Calculated properties

| Formula | System | Theory | Remark | +1/0 trap level above the valence band edge of amorphous In2O3 [eV] |
|---|---|---|---|---|
| O vacancy with added NH near the interface of amorphous HfO2 on amorphous In2O3 | 0.6 Å into the amorphous In2O3 from interface 1 | HISS | one site in one model; a metastable level in HSE06; the same calculation in HSE06 missed its lab check | 1.36 |